{"compound": "CdAlAsSe", "space_group": "R3m", "method": "PBEsol+D3(BJ)", "remark": "doubtful: it includes the strain energy of another functional's geometry", "E_f [eV per atom]": -0.41}
{"compound": "NiPdPt₅Sn", "space_group": "Pmmm, orthorhombic", "method": "SevenNet-0 (machine-learned potential)", "E_f [eV per atom]": -0.21}
{"compound": "NiPtS₂", "space_group": "I4₁22, tetragonal", "method": "r2SCAN+rVV10", "remark": "doubtful: it includes the strain energy of another functional's geometry", "E_f [eV per atom]": -0.52}
{"compound": "ScNb8", "space_group": "I4/mmm", "method": "HSE06", "E_f [eV per atom]": 0.07}
{"compound": "BiSbSn₂Te₅", "space_group": "Cm, monoclinic", "method": "TM", "remark": "doubtful: it includes the strain energy of another functional's geometry", "E_f [eV per atom]": -0.19}
{"compound": "AlOTi₃", "space_group": "Cmcm, orthorhombic", "method": "SevenNet-l3i5 (machine-learned potential)", "E_f [eV per atom]": -1.26}
{"compound": "In₂Sb₄SnZn", "space_group": "I4̄2m, tetragonal", "method": "PET-MAD-S 1.6 (machine-learned potential)", "E_f [eV per atom]": -0.17}
{"compound": "Al₅Sb₃Se₃", "space_group": "Pmm2, orthorhombic", "method": "MS0", "remark": "doubtful: it includes the strain energy of another functional's geometry", "E_f [eV per atom]": -0.54}